## bare (0001) face of ruthenium, trihydrido(trimethylamine)aluminium adsorbed, 10 Pa gas pressure, 1.01 nm² cell
transition-state theory on optB88-vdW//r2SCAN+rVV10 results
remark: not checked against measurements
log10 of the equilibrium fractional coverage by the intact molecule, ignoring reactions (250 °C): 0.0

## bare (110) face of tungsten, (cyclopentadienyl)tris(dimethylamido)hafnium adsorbed on a full inhibitor layer of isopropanol (bound by iPrOH → C3H7O* + ½ H2; 4.0 per nm²), 10 Pa gas pressure, 1.48 nm² cell
transition-state theory on rev-vdW-DF2//r2SCAN+rVV10 results
remark: not checked against measurements; with estimated vibrations
log10 of the equilibrium fractional coverage by the intact molecule, ignoring reactions (250 °C): -9.7

## a-Ta2O5 with a surface OH coverage of 4.7 per nm², tricarbonyl(cycloheptatriene)molybdenum adsorbed, 10 Pa gas pressure, 1.27 nm² cell
transition-state theory on r2SCAN+rVV10 results
remark: not checked against measurements; one patch of a glass that a learned potential made; the slab has a lower form
log10 of the equilibrium fractional coverage by the intact molecule, ignoring reactions (250 °C): -2.1

## a-SiO2 with a surface OH coverage of 4.1 per nm², tetrakis(ethylmethylamido)hafnium adsorbed on a full inhibitor layer of acetic acid (bound by AcOH + OH* → C2H3O2* + H2O; 3.4 per nm²), less one molecule per cell,, 10 Pa gas pressure, 1.45 nm² cell
transition-state theory on rev-vdW-DF2//r2SCAN+rVV10 results
remark: not checked against measurements; one patch of a glass that a learned potential made; the slab has a lower form; with estimated vibrations
log10 of the equilibrium fractional coverage by the intact molecule, ignoring reactions (250 °C): -14.1

## bare (110) face of molybdenum, MoCl5 adsorbed on a full inhibitor layer of trimethoxy(phenyl)silane (bound by SiPh(OMe)3 → SiC9H13O3* + ½ H2; 1.3 per nm²), less one molecule per cell,, 10 Pa gas pressure, 1.54 nm² cell
transition-state theory on optB88-vdW//r2SCAN+rVV10 results
remark: not checked against measurements; a better pose may have been missed; the adsorbed precursor is ionized, so this holds only at about one per cell; with estimated vibrations
log10 of the equilibrium fractional coverage by the intact molecule, ignoring reactions (400 °C): -4.9

## O-terminated TiN(111) with 1 ML O on the sites of the next N layer and H on 1/3 of the O atoms, bis(cyclopentadienyl)cobalt adsorbed, 10 Pa gas pressure, 0.93 nm² cell
transition-state theory on r2SCAN+rVV10 results
remark: not checked against measurements
log10 of the equilibrium fractional coverage by the intact molecule, ignoring reactions (250 °C): -5.7

## AlN(0001), with NH2 on three in four of the top Al atoms and NH3 on the rest, bis(acetylacetonato)dicarbonylruthenium adsorbed, 1.00 nm² cell, gas at 10 Pa
transition-state theory on ωB97M-V//r2SCAN+rVV10 results
remark: not checked against measurements; crowded by its periodic images; the polar slab has an unscreened field
log10 of the equilibrium fractional coverage by the intact molecule, ignoring reactions (250 °C): -8.2

## amorphous Si3N4 with 4.3 NH2 and 4.3 NH per nm², bis(tert-butylimido)bis(dimethylamido)molybdenum adsorbed on a full inhibitor layer of acetylacetone (enol) (bound by Hacac + NH2* → C5H7O2* + NH3; 3.4 per nm²), less one molecule per cell,, 1.16 nm² cell, gas at 10 Pa
transition-state theory on r2SCAN+rVV10 results
remark: not checked against measurements; crowded by its periodic images; one patch of a glass that a learned potential made; the slab has a lower form; with estimated vibrations
log10 of the equilibrium fractional coverage by the intact molecule, ignoring reactions (250 °C): -8.1

## a-HfO2 with a surface OH coverage of 6.7 per nm², HfCl4 adsorbed on a full inhibitor layer of 3-hexyne (bound by hexyne + H* → C6H11*; 2.5 per nm²), 10 Pa gas pressure, 1.19 nm² cell
transition-state theory on r2SCAN+rVV10 results
remark: not checked against measurements; one patch of a glass that a learned potential made; with estimated vibrations
log10 of the equilibrium fractional coverage by the intact molecule, ignoring reactions (250 °C): 0.0

## amorphous InGaZnO4 with 6.9 OH per nm², MoO2Cl2 adsorbed, 1.16 nm² cell, gas at 10 Pa
transition-state theory on r2SCAN+rVV10 results
remark: not checked against measurements; one patch of a glass that a learned potential made; the adsorbed molecule has a nearly broken bond; the slab has a lower form
log10 of the equilibrium fractional coverage by the intact molecule, ignoring reactions (250 °C): 0.0

## Si(100)-(2×1), with one H on each dimer atom, carrying the product of Mo(CO)6 → Mo(CO)5* + CO, H2 adsorbed, 1.18 nm² cell, gas at 10 Pa
transition-state theory on optB88-vdW//r2SCAN+rVV10 results
remark: not checked against measurements
log10 of the equilibrium fractional coverage by the intact molecule, ignoring reactions (250 °C): -6.8

## a-Al2O3 with a surface OH coverage of 7.2 per nm², MoCl5 adsorbed on a full inhibitor layer of phenol (bound by phenol + OH* → C6H5O* + H2O; 3.6 per nm²), 10 Pa gas pressure, 1.11 nm² cell
transition-state theory on rev-vdW-DF2//r2SCAN+rVV10 results
remark: not checked against measurements; one patch of a glass that a learned potential made; the slab has a lower form; with estimated vibrations
log10 of the equilibrium fractional coverage by the intact molecule, ignoring reactions (400 °C): -8.9